Calculated properties

1. TaZr2P3 (I4/mmm): PBEsol mass density 7.365 g/cm^3, mean nearest-neighbour (NN) spacing 2.554 Å, unit cell dimension a 3.649 Å, lattice parameter c 15.46 Å, ⟨d_NN⟩ (P site, 6-fold coordination) 2.579 Å
2. GeCr2SiS6 (R3): rVV10 (remark: not the ground state) mass density 3.366 g/cm^3, mean nearest-neighbour (NN) spacing 2.272 Å, unit cell dimension a 6.050 Å, lattice parameter c 18.54 Å, ⟨d_NN⟩ (S site, 3-fold coordination) 2.390 Å
3. Yb3SnO (Pm-3m): PBEsol mass density 10.74 g/cm^3
4. Hf2N2ClBr (Pmm2): PBE+D3(BJ) mass density 6.903 g/cm^3, mean nearest-neighbour (NN) spacing 2.302 Å, unit cell dimension a 3.514 Å, lattice parameter b 4.112 Å, lattice parameter c 8.330 Å, ⟨d_NN⟩ (Hf site, 4-fold coordination) 2.125 Å